Calculated properties

DFT-PBE predicts that Al2AsSb (P-4m2) has a calculated lowest direct bandgap of 0.732 eV.
PBE+D3(BJ) predicts that MoAsBr (#160) (at a pressure of 0.5 GPa) (remark: without LO-TO splitting) has a highest Γ-point phonon frequency of 309 cm-1.
DFT-PBEsol gives Au2Ag7Sn3 (#38) (shear strain of +3.6% between the [010] and [100] directions) (remark: doubtful) an electronic density of states near the Fermi level (within about 0.4 eV) of 0.282 states/eV per atom.
DFT-PBE gives Sr2BiNbO6 (#25) an electron effective mass of 1.83 m0.